First-principles data

1. 2L MgI2 with antiparallel AbC-AcB stacking order, stacking written from the bottom layer up, anion sites capitalized: HSE06-D3(BJ) on r2SCAN+rVV10 geometries (remark: not checked against measurements) electrostatic potential step (vacuum above minus below) 4.7 mV
2. bilayer of boron phosphide on WSSe (S-W-Se from the bottom) midway between AbA Bc and AbA Ca stacking, stacking notation starts at the bottom, capitals mark anions, common in-plane lattice imposed on the layers: HSE06-D3(BJ) on r2SCAN+rVV10 geometries (remark: not checked against measurements) electrostatic potential step (vacuum above minus below) 825.2 mV
3. antiparallel bilayer of H-WTe2 on GaS in AbbA BaB stacking, stacking notation starts at the bottom, capitals mark anions, common in-plane lattice imposed on the layers: optB86b-vdW (remark: not checked against measurements) electrostatic potential step (vacuum above minus below) 19.7 mV, interlayer shear mode of rigid layers 15.3 cm-1, interlayer breathing mode of rigid layers 27.4 cm-1
4. bilayer of GaSe-type GaInSe2 (Se-Ga-In-Se from the bottom) on ZrSe2 in AbC AbbA stacking, stacking notation starts at the bottom, capitals mark anions, common in-plane lattice imposed on the layers: HSE06-D3(BJ) on r2SCAN+rVV10 geometries (remark: not checked against measurements) electrostatic potential step (vacuum above minus below) -275.5 mV
5. 2L CdBr2 with antiparallel AbC-AcB stacking order, stacking written from the bottom layer up, anion sites capitalized: optB86b-vdW (remark: not checked against measurements) electrostatic potential step (vacuum above minus below) 2.6 mV, interlayer shear mode of rigid layers 13.1 cm-1, interlayer breathing mode of rigid layers 25.9 cm-1, mean electrostatic potential at the upper layer's atoms minus the lower's 2.9 mV
6. antiparallel bilayer of H-WTe2 on ZrS2 in AbC AcA stacking, stacking notation starts at the bottom, capitals mark anions, common in-plane lattice imposed on the layers: optB86b-vdW (remark: not checked against measurements; rough, as the gap is nearly or fully closed) electrostatic potential step (vacuum above minus below) 558.2 mV, interlayer shear mode of rigid layers 19.1 cm-1, interlayer breathing mode of rigid layers 34.7 cm-1
7. antiparallel bilayer of GaSe-type InS on ZrSe2 in AbC BaaB stacking, stacking notation starts at the bottom, capitals mark anions, common in-plane lattice imposed on the layers: rev-vdW-DF2 (remark: not checked against measurements) electrostatic potential step (vacuum above minus below) -86.8 mV, interlayer shear mode of rigid layers 12.3 cm-1, interlayer breathing mode of rigid layers 28.2 cm-1
8. SnSSe (Se/Sn/S, bottom to top) atop monolayer PtSe2, AbC BaC stacking, stacking notation starts at the bottom, capitals mark anions, common in-plane lattice imposed on the layers: HSE06-D3(BJ) on r2SCAN+rVV10 geometries (remark: not checked against measurements) electrostatic potential step (vacuum above minus below) -291.1 mV
9. bilayer of MoSiGeN4 (N-Si-N-Mo-N-Ge-N from the bottom) on MoSi2N4 in AbBcBbA AcCbCcA stacking, stacking notation starts at the bottom, capitals mark anions, common in-plane lattice imposed on the layers: HSE06-D3(BJ) on r2SCAN+rVV10 geometries (remark: not checked against measurements) electrostatic potential step (vacuum above minus below) -587.2 mV
10. SnSSe on SnS2 with the Se plane at the interface (Se-Sn-S upward), midway between AbC AcB and AbC BaC stacking, stacking notation starts at the bottom, capitals mark anions, common in-plane lattice imposed on the layers: HSE06-D3(BJ) on r2SCAN+rVV10 geometries (remark: not checked against measurements) electrostatic potential step (vacuum above minus below) -297.6 mV
11. an antiparallel bilayer of H-WTe2 on HfS2 in AbC CbC stacking, sites lettered from the bottom, anions in capitals, strained to a common lattice: rev-vdW-DF2 (remark: not checked against measurements; rough, as the gap is nearly or fully closed) electrostatic potential step (vacuum above minus below) 461.6 mV
12. a bilayer of HfSSe (S-Hf-Se from the bottom) in AbC AcB stacking, sites lettered from the bottom, anions in capitals: optB86b-vdW (remark: not checked against measurements) electrostatic potential step (vacuum above minus below) 42.9 mV, interlayer shear mode of rigid layers 11.9 cm-1, interlayer breathing mode of rigid layers 28.0 cm-1
13. an antiparallel bilayer of CdI2-type ZnBr2 on SnS2 in AbC CbA stacking, sites lettered from the bottom, anions in capitals, strained to a common lattice: optB86b-vdW (remark: not checked against measurements) electrostatic potential step (vacuum above minus below) 25.2 mV
14. bilayer of GaSe-type GaInS2 (S-In-Ga-S from the bottom) on HfSe2 in AbC CaaC stacking, stacking notation starts at the bottom, capitals mark anions, common in-plane lattice imposed on the layers: optB86b-vdW (remark: not checked against measurements) electrostatic potential step (vacuum above minus below) 383.8 mV